Ga2MgTe2Se2 (C2) was studied in DFT-HSE06, where its net magnetization equals 0.00 μB/atom.
PbMgC2O6 (R-3) was studied in DFT-HSE06, where its calculated electronic band gap equals 5.82 eV.
Nb2LiB6 (P6/mmm) was studied in r²SCAN+rVV10, where its plasma frequency ωp along a equals 5.09 eV, its b-axis plasma frequency equals 5.09 eV, its ωp,c equals 3.98 eV and its plasma frequency maximized over polarization directions equals 5.09 eV.
Within r²SCAN+rVV10, with HSE06's ε∞, MnCa4S5 (I-4) is found to have a highest zone-centre vibrational frequency including the LO shift of 356 cm-1.
Within r²SCAN+rVV10, Al2ZnPd5 (Pbam) is found to have a net magnetization of 0.00 μB/atom.
KPt4Ge2 (P42/mnm) was studied in DFT-r2SCAN, where its density equals 12.96 g/cm3, its E_compound − E_competing phases equals 16 meV/atom, its atomization energy per atom equals 4.91 eV atom⁻¹ and its density of states at the Fermi level equals 0.31 per eV per atom.
Ga5P3Se3 (Pmm2) (carriers: holes) was studied in DFT-HSE06, where its HSE06 hole effective mass along the lightest direction equals 0.28 m_0, its assured hole DOS mass mdh calculated with the HSE06 hybrid functional equals 1.53 m_0, its valence band complexity factor Nv*K* from HSE06 equals 3.3, its assured Nv*K* for holes (HSE06) equals 3.3 and its minimum vertical separation between the two highest valence bands near the VBM (HSE06) equals 0.74 eV.
Within r²SCAN+U, NaLuCu6O8 (Pm-3) is found to have a net magnetization of 0.00 μB/atom.
Within a photodiode's simulation (drift-diffusion, with HSE06's gap and AMSET on r²SCAN's bands), cubic pyrochlore Y2Ge2O7 is found to have a photodiode cut-off frequency of 8.63 GHz, an efficiency-bandwidth product of 8.63 GHz, a saturation photocurrent density of 1002.3 A/cm² and a quantum efficiency under 193 nm illumination of 100 %.
CdBi2O2Se2 (P42/nmc) was studied in derived from AMSET without the carriers' screening of phonons (r²SCAN's bands fitted to HSE06's, with spin-orbit coupling), and from the phonons' Boltzmann equation (r²SCAN+rVV10), where its dimensionless figure of merit at 900 K, optimised over electron concentration, with the phonon thermal conductivity scaled from 300 K equals 0.7.
Within DFT-r2SCAN, Cs4P2Se9 (C2/c) is found to have a density of 3.95 g/cm3, an E_compound − E_competing phases of -6 meV/atom and an atomization energy per atom of 2.99 eV atom⁻¹.
The (1 0 0) surface plane of InTi5Sb2 (I4/mcm) was studied in DFT-r2SCAN, where its surface energy γ equals 1.68 J/m².